Calculated properties

Task: estimate the DFT-HSE06 result for the Cl–Al complex (ClC–AlSi) in 4H-CSi (4H polytype, charge +1, spin 1/2, on the hexagonal site of C and the hexagonal site of Si, about Cs symmetry, nucleus: Si with 4 C at 1.89 to 1.91 Å and 1 Si at 2.64 Å, 2.64 Å from the atom with the most spin) (remark: rough, as it's sensitive to the k-mesh; the isotropic part lacks core polarization).
Answer: Fermi-contact hyperfine coupling a for silicon-29 -0.10 MHz and anisotropic part b of the silicon-29 hyperfine interaction (where A∥ = a + 2b) -1.36 MHz